We ran DFT (r2SCAN) on SrInAl (Ima2) and found that its resistivity times mean free path along worst axis is 64.1 ×10⁻¹⁶ Ω m².
We ran DFT (r2SCAN) on Y4Ru2CuZn (R-3m, No. 166) and found that its resistivity times mean free path along worst axis is 12.6 ×10⁻¹⁶ Ω m².
We ran DFT (r2SCAN) on Ag2Ga4Al3 (P-1) and found that its resistivity times mean free path along worst axis is 13.7 ×10⁻¹⁶ Ω m².
When Mg12PdIn3 (P4/mmm) is calculated with DFT (r2SCAN), the resistivity times mean free path along worst axis is 14.0 ×10⁻¹⁶ Ω m².